Simulation summary

monoclinic HfO2 in P21/c, interstitial Ag, charge +2, spin 1/2, about Ci symmetry, nucleus: Ag with 4 O at 2.07 Å and 2 Hf at 2.59 Å, part of the defect and with the most spin
functional: PBEsol on HSE06 geometries
net unpaired spin inside the atomic Voronoi polyhedron: 0.365 electrons

Au in Fm-3m, interstitial F at the intrinsic stacking fault on (111)
functional: r²SCAN (VASP)
Q_Bader(F), lowest-energy fault site: -0.7 e
d_min(F–Au) at the minimum-energy site in the fault: 2.398 angstrom
fluorine Bader net charge away from the fault (bulk-like site): -0.7 e
minimum F–Au distance far from the fault plane: 2.249 angstrom
relaxation volume far from the fault: 18.9 Å3

α-aluminium oxide in R-3c, defect pair of the Al vacancy and Al-site C (V_Al–C_Al), charge +1, spin 3/2, about C1 symmetry, nucleus: O with 4 Al at 1.87 to 2.01 Å, 10.32 Å from the atom with the most spin
functional: r²SCAN on HSE06 geometries
remark: a state with opposed spins is lower; the ground state is unsure; in a test radical the isotropic part was over 25% off the all-electron value
isotropic hyperfine parameter a for ¹⁷O: -10.0 MHz
anisotropic ¹⁷O hyperfine coupling constant b (A∥ = a + 2b): -7.92 MHz

β-silicon nitride, Ir at an interstitial site (Ir_i), charge -2, spin 1/2, about C3h symmetry, nucleus: N with 3 Si at 1.73 to 1.75 Å, 5.42 Å from the atom with the most spin, mean of 6 alike
functional: HSE06 hybrid DFT
remark: this charge is never the stable one
¹⁴N Fermi contact hyperfine constant: 0.81 MHz
dipolar hyperfine coupling T of ¹⁴N (A∥ = A_iso + 2T): 0.10 MHz
e²Qq/h (¹⁴N): -2.45 MHz
electric field gradient asymmetry parameter: 0.08
net unpaired spin inside the atomic Voronoi polyhedron: 0.002 electrons
p-orbital spin population in the atom's PAW sphere: 0.001 electrons

initially bare monoclinic WO3(001), after adsorbing 0.9 HCl per nm², 1.08 nm² cell
functional: r²SCAN+rVV10
back-bond scission count per cell: 0

the gas-phase ion-pair formation e⁻ + SiMe3(NHtBu) → SiMe2(NHtBu)⁺ + CH3⁻ + e⁻
functional: CCSD(T)//ωB97X-D3(BJ)
remark: not checked against measurements
thermodynamic energy threshold E_thr at 0 K: 9.25 eV

clean C54 TiSi2(001) surface, N atom (bonded to 2 C and Zr) of intact adsorbed Zr(NMe2)4, adsorbed at a surface density of 0.64 × 10¹⁴ per cm²
functional: r²SCAN on r²SCAN+rVV10 geometries
remark: the thin slab distorts; the surface is metastable, as it has a lower form; a bond of the surface opens
atoms-in-molecules (AIM) charge on N in the ground state: -1.27 e

unpassivated (0001) face of hexagonal La2O3, ordered monolayer of the amine C12H27N (R-NH2 → RNH2*, R = dodecyl), areal density 3.74 nm⁻², 2-molecule supercell
functional: BEEF-vdW on rev-vdW-DF2 geometries
remark: not checked against measurements
ΔE_rxn per molecule (vs uncoated surface + gas, negative if favourable): -1.18 eV

bare tetragonal SrTiO3(001), TiO2-ended, ordered monolayer of the thiol C6H6S (R-SH → RS* + H*, R = phenyl, H* on a surface anion)
functional: r²SCAN+rVV10 on rev-vdW-DF2 geometries
remark: this kind of calculation missed its lab check; at one density or more, not every molecule is bonded to the surface; at one density or more, protons moved, so the layer isn't quite the equation's product
optimal packing density among 2.2, 3.3 and 4.95 (lowest energy per molecule): 2.20 molecules/nm²

amorphous In-Ga-O with In:Ga = 1:5, O atom (bonded to 2 Ga at 1.80 Å), melt-quench model no. 8, without defects
functional: LAK on r²SCAN geometries
remark: such values missed their lab check; a learned potential made the glass
¹⁷O quadrupole coupling constant (C_Q): -5.87 MHz

hafnium monocarbide (HfC) in Fm-3m, sheared along [11-2] on (111), cell otherwise free to relax
functional: DFT (PBEsol)
remark: past the first instability in r2SCAN
shear stress based on instantaneous area at a shear strain γ of 42%: 56.4 GPa
shear stress based on instantaneous area at a shear strain γ of 45.5%: 55.8 GPa
shear stress based on instantaneous area at a shear strain γ of 49%: 53.7 GPa

germanium (100)-(2×1) surface with one SH group and one hydrogen atom per dimer and the groups lined up on one side of the row, band of the symmetric C-H stretch of CH3 bonded to N (6 modes per cell) at the reacting site after the step S-H* + Hf(NMe2)4 → S-Hf(NMe2)3* + HNMe2, supercell cross-section 1.3 nm²
functional: r²SCAN+rVV10
remark: the product may have lower forms
bond length averaged over the stretching bonds: 1.100 angstrom
Cartesian harmonic force constant k coupling the two atoms along their bond: 27.6 eV/Å²

4H-silicon carbide, defect pair of Si-site Ge and Si-site Al (Ge_Si–Al_Si), 4H polytype, charge 0, spin 1/2, on the hexagonal site of Si and the hexagonal site of Si, about C1 symmetry, nucleus: Si with 4 C at 1.87 to 1.90 Å, 1.87 Å from the atom with the most spin
functional: PBEsol on HSE06 geometries
remark: probably depends on the cell's size; rough, as it's sensitive to the k-mesh; the isotropic part lacks core polarization
isotropic hyperfine constant a(²⁹Si): 7.42 MHz
axial component b of the ²⁹Si hyperfine tensor (A∥ = a + 2b): -1.78 MHz

reaction HfF4* + Si* → HfF3* + SiF* on Si-terminated HfSi(210) (axes b < c < a)
functional: rev-vdW-DF2
remark: the saddle is only one stage's, and another may be higher; the barrier may be too low, as DFT didn't follow the whole path; DFT didn't follow the whole path
Hf–F distance in the transition state, breaking bond: 3.51 angstrom
forming F-Si bond distance at the TS: 1.68 angstrom
absolute value of the transition-state imaginary frequency, frozen slab: 78 1/cm
net Bader charge of the adsorbate at the transition state: -0.81 e
ZPE correction to the forward barrier: -0.01 eV

amorphous InGaZnO4 bearing 6.9 OH groups per square nanometer, N atom (in C8H18N2W; bonded to C and W) of the adsorbed product of the step O-H* + O-W(NtBu)2(NMe2)* → (O)2W(NtBu)2* + HNMe2 (earlier: W(NtBu)2(NMe2)2 binds at O-H and loses NMe2 as HNMe2), adsorbed at a surface density of 0.86 × 10¹⁴ per cm²
functional: r²SCAN on r²SCAN+rVV10 geometries
remark: one small patch, and a learned potential made the glass; the surface is metastable, as it has a lower form; the product may have lower forms
atoms-in-molecules (AIM) charge on N in the ground state: -1.19 e
N Bader charge (core-hole state, incl. hole charge): -1.08 e
extra electrons in the adsorbate's Bader volumes with the core hole relative to the ground state (overestimate of charge transfer): 0.35

amorphous 1:2:1 indium-gallium-zinc oxide, O atom (neighbours Ga at 1.85 Å (which has 4 O), Ga at 1.86 Å (4 O), Zn at 2.00 Å (4 O); 3.36 Å from the defect) at an O vacancy (charge +2; the missing O was bonded to 2 Ga and 1 Zn; nearest metals Zn at 2.1 Å, Ga at 2.3 Å, Ga at 2.9 Å, Ga at 3.0 Å and Zn at 3.7 Å)
functional: LAK ΔSCF on r²SCAN geometries
remark: not checked against measurements; a learned potential made the glass; without the cell's charged background, about 0.2 eV higher per unit of positive charge
O 1s XPS binding energy shift vs. the mean over O atoms in the defect-free film: 0.14 eV